First-principles data

Within r2SCAN with independent particles and HSE06's gap, where absorption reaches 1 per μm, InAsSe (Pnma, no. 62) (gap: HSE06, wavelength: 589, thickness: 500) is found to have a photon energy at which absorption reaches 1 per μm of 1.40 eV. Within DFT (r2SCAN), a (20-1)-oriented surface of manganese iron silicide MnFeSi2 (P21, no. 4) is found to have a work function of 4.72 eV. B2 lead monosulfide was studied in DFT (r2SCAN), where its density equals 8.23 g/cm³, its energy above competing phases equals 264 meV/atom and its states at Fermi level equals 0.18 per eV per atom. In experiments on PbS (Fm-3m), the density is 7.597 g/cm³. Within DFT (r2SCAN), MAX-phase Ti2AlN(10-11) surface is found to have a surface energy of 2.09 J/m². Within rev-vdW-DF2, Sb3Te2Se (P-3m1, no. 164) is found to have a net magnetic moment of 0.00 μB per atom. Within r2SCAN+rVV10, the titanium vanadium phosphide TiVP (Pnma, no. 62) is found to have a net magnetic moment of 0.00 μB per atom. stannite CZGeS (I-42m, no. 121) was studied in DFT (r2SCAN), where its formation energy equals -0.56 eV per atom. Within hybrid DFT (HSE06), aktashite (Cu6Hg3As4S12) is found to have a formation energy of -0.28 eV per atom. Within r2SCAN+rVV10, Hg3AsBr3 (P-3m1, no. 164) is found to have a formation energy of -0.40 eV per atom. Sc4Pt7Ga6 (Im-3m) was studied in DFT (r2SCAN), where its energy given off on taking up N2 equals 4.11 eV per molecule and its mass that the first step takes up as N2 equals 2.1 %. Within DFT (r2SCAN), the zirconium nitride Zr2N (P42/mnm, no. 136) is found to have a formation energy of -1.38 eV per atom. NiGeO2 (C2/m, no. 12) was studied in r2SCAN+U, where its computed least direct gap equals 1.49 eV. Within DFT (r2SCAN), the zirconium iridium boride Zr2Ir6B (Fm-3m, no. 225) is found to have a formation energy of -0.89 eV per atom. the thallium molybdenum fluoride Tl2MoF5 (C2/c, no. 15) was studied in r2SCAN+U, where its formation energy equals -2.40 eV per atom. Within DFT (r2SCAN), a (11-1)-oriented surface of nickel tantalum oxide Ni2Ta8O15 (C2/c, no. 15) is found to have a surface energy of 1.16 J/m². Within DFT (r2SCAN), the barium calcium phosphide BaCa2P2 (P-3m1, no. 164) is found to have a volume of 30.9 Å³ per atom.